Simulation summary

Bi17W3O34 in P1 was studied in r²SCAN+U shifted to the HSE06 gap, where its refractive index at 589 nm for light polarized at 17° to a equals 2.58, its index of refraction at 589 nm for polarization perpendicular to the ac-plane equals 2.61 and its refractive index (589 nm, 32° from c) equals 2.67.
Bi2CuS3 in P-1 was studied in r²SCAN+rVV10 shifted to the HSE06 gap, where its refractive index n at 31° from [010] (λ = 589 nm) equals 3.73, its refractive index at 589 nm for light polarized at 47° to a equals 3.92 and its refractive index (589 nm, 35° from c) equals 4.47.
Within r²SCAN+rVV10 shifted to the HSE06 gap, K2PtSeS in Imm2 is found to have an a-axis refractive index at 589 nm of 2.87, a b-axis refractive index at 589 nm of 2.05 and a refractive index along the c axis at 589 nm of 2.48.
Within r²SCAN+rVV10 shifted to the HSE06 gap, LiIn4Cl5 in I4/m is found to have a refractive index perpendicular to the c axis at 589 nm of 2.58 and a refractive index along the c axis at 589 nm of 2.62.
Within r²SCAN+rVV10 shifted to the HSE06 gap, BaMgGeSe4 in P2_1/m is found to have a refractive index (589 nm, 25° from c) of 2.57, a b-axis refractive index at 589 nm of 2.59 and a refractive index at 589 nm for light polarized at 40° to a of 2.63.
ErCdNpO6 in P4_2nm was studied in r²SCAN shifted to the HSE06 gap, where its refractive index perpendicular to the c axis at 589 nm equals 2.23 and its refractive index along the c axis at 589 nm equals 2.30.
Within r²SCAN+rVV10 shifted to the HSE06 gap, Rb2KH3 in Immm is found to have an a-axis refractive index at 589 nm of 1.65, a b-axis refractive index at 589 nm of 1.66 and a refractive index along the c axis at 589 nm of 1.65.
TlCu3S2 in C2/m was studied in r²SCAN shifted to the HSE06 gap, where its b-axis refractive index at 589 nm equals 3.70, its refractive index at 589 nm for light polarized at 20° to a equals 3.77 and its refractive index (589 nm, 41° from c) equals 3.89.
Within r²SCAN shifted to the HSE06 gap, Ce3MgAlS7 in P6_3 is found to have a refractive index perpendicular to the c axis at 589 nm of 2.30 and a refractive index along the c axis at 589 nm of 2.26.
Within r²SCAN+rVV10 shifted to the HSE06 gap, C6H16N6O6 in P21/c is found to have a refractive index at 589 nm for light polarized at 19° to a of 1.47, a b-axis refractive index at 589 nm of 1.82 and a refractive index (589 nm, 27° from c) of 1.84.
Pb3Mn5V2O16 in P-3m1 was studied in r²SCAN+U shifted to the HSE06 gap, where its refractive index perpendicular to the c axis at 589 nm equals 2.96 and its refractive index along the c axis at 589 nm equals 3.05.
SrP3 in C2/m was studied in r²SCAN shifted to the HSE06 gap, where its refractive index (589 nm, 37° from c) equals 3.37, its b-axis refractive index at 589 nm equals 3.64 and its refractive index at 589 nm for light polarized at 51° to a equals 3.77.
Np2O2IBr in P4mm was studied in r²SCAN+rVV10 shifted to the HSE06 gap, where its refractive index perpendicular to the c axis at 589 nm equals 2.43 and its refractive index along the c axis at 589 nm equals 2.24.
MgTi3V5O16 in P1 was studied in r²SCAN+U shifted to the HSE06 gap, where its refractive index n at 36° from [010] (λ = 589 nm) equals 1.56, its refractive index (589 nm, 37° from c) equals 1.93 and its refractive index at 589 nm for light polarized at 40° to a equals 1.94.
MnTcO4Cl in C2/m was studied in r²SCAN+U shifted to the HSE06 gap, where its refractive index at 589 nm nearly normal to the ac plane equals 2.17, its refractive index at 589 nm for light polarized at 29° to a equals 2.18 and its refractive index (589 nm, 59° from c) equals 2.23.
Within r²SCAN+rVV10 shifted to the HSE06 gap, CaPbI4 in C2/m is found to have a refractive index at 589 nm for light polarized at 15° to a of 2.29, a b-axis refractive index at 589 nm of 2.36 and a refractive index (589 nm, 14° from c) of 2.37.
Within r²SCAN+U shifted to the HSE06 gap, TlUWO6 in Imma is found to have an a-axis refractive index at 589 nm of 2.22, a b-axis refractive index at 589 nm of 2.23 and a refractive index along the c axis at 589 nm of 2.25.
C18H16CoN6O2S2 in P-1 was studied in r²SCAN+rVV10 shifted to the HSE06 gap, where its refractive index (589 nm, 38° from c) equals 1.64, its refractive index at 589 nm for light polarized at 26° to a equals 1.83 and its refractive index (589 nm, 54° from c) equals 2.04.
Within r²SCAN+rVV10 shifted to the HSE06 gap, Rb2GeAs2Se6 in P-3 is found to have a refractive index perpendicular to the c axis at 589 nm of 2.62 and a refractive index along the c axis at 589 nm of 2.66.
Within r²SCAN+rVV10 shifted to the HSE06 gap, Rb2(SH)I in P2_1/m is found to have a refractive index (589 nm, 29° from c) of 1.72, a b-axis refractive index at 589 nm of 1.73 and a refractive index at 589 nm for light polarized at 20° to a of 1.74.
TlCeP2Se6 in P2_1/c was studied in r²SCAN+rVV10 shifted to the HSE06 gap, where its b-axis refractive index at 589 nm equals 2.62, its refractive index at 589 nm for light polarized at 7° to a equals 2.62 and its refractive index at 589 nm for light polarized nearly perpendicular to the ab plane equals 2.76.
Within r²SCAN shifted to the HSE06 gap, Ba7Sn(BO3)6 in R-3 is found to have a refractive index perpendicular to the c axis at 589 nm of 1.76 and a refractive index along the c axis at 589 nm of 1.75.
Within r²SCAN+rVV10 shifted to the HSE06 gap, In3SBr7 in P3m1 is found to have a refractive index perpendicular to the c axis at 589 nm of 2.19 and a refractive index along the c axis at 589 nm of 2.15.
Within r²SCAN shifted to the HSE06 gap, Ag3RuCl2F6 in C2/m is found to have a refractive index at 589 nm for light polarized at 8° to a of 1.22, a b-axis refractive index at 589 nm of 1.75 and a refractive index at 589 nm for light polarized nearly perpendicular to the ab plane of 1.95.
Within r²SCAN shifted to the HSE06 gap, Ba2ScTaS6 in P21/c is found to have a refractive index at 589 nm for light polarized nearly perpendicular to the ab plane of 3.79, a b-axis refractive index at 589 nm of 3.80 and a refractive index at 589 nm for light polarized at 6° to a of 3.87.
Within r²SCAN shifted to the HSE06 gap, Li5AgS3 in C2/c is found to have a refractive index along a* (λ = 589 nm) of 2.16, a b-axis refractive index at 589 nm of 2.18 and a refractive index along the c axis at 589 nm of 2.20.
Within r²SCAN+rVV10 shifted to the HSE06 gap, C26H24N6O8 in P-1 is found to have a refractive index along a* (λ = 589 nm) of 1.75, a refractive index n at 23° from [010] (λ = 589 nm) of 1.87 and a refractive index (589 nm, 30° from c) of 2.03.
BaLaAuSe3 in P2_1/m was studied in r²SCAN+rVV10 shifted to the HSE06 gap, where its b-axis refractive index at 589 nm equals 2.95, its refractive index along the c axis at 589 nm equals 2.93 and its refractive index along a* (λ = 589 nm) equals 3.09.
Within r²SCAN shifted to the HSE06 gap, SrNb4O11 in P6_322 is found to have a refractive index perpendicular to the c axis at 589 nm of 2.29 and a refractive index along the c axis at 589 nm of 2.38.
Cs2CrIF6 in I4/mmm was studied in r²SCAN+U shifted to the HSE06 gap, where its refractive index perpendicular to the c axis at 589 nm equals 1.57 and its refractive index along the c axis at 589 nm equals 1.66.
Within r²SCAN+rVV10 shifted to the HSE06 gap, Fr2Mn3S4 in Ibam is found to have an a-axis refractive index at 589 nm of 2.26, a b-axis refractive index at 589 nm of 2.26 and a refractive index along the c axis at 589 nm of 2.15.
SrLa2Fe2O7 in I4/mmm was studied in r²SCAN+U shifted to the HSE06 gap, where its refractive index perpendicular to the c axis at 589 nm equals 2.21 and its refractive index along the c axis at 589 nm equals 2.23.